DFT results

Crystal  Symmetry  System  Theory  Remark  Result
Cu<sub>3</sub>AsSe<sub>4</sub>  No. 215  -  EV93  -  density of electronic states g(E) within roughly 0.4 eV on either side of the Fermi level 0.438 states/eV per atom
Ni-Cu-In compound Ni<sub>5</sub>Cu<sub>3</sub>In<sub>4</sub>  No. 156  Cd replacing In (next to 3 Cu, 3 In and 8 Ni), 1 in 12  r2SCAN+SOC  doubtful: it includes the strain energy of another functional's geometry  substitution energy 0.4 eV